DFT results

With HSE, we obtain for Mg$_4$MoTeO$_{10}$ in Amm2 (remark: doubtful: the cell and its end members may not have kept one structure) an alloy formation enthalpy from the Cmcm parent compounds Mg$_2$TeO$_5$ and Mg$_2$MoO$_5$ of 2.661 meV per atom.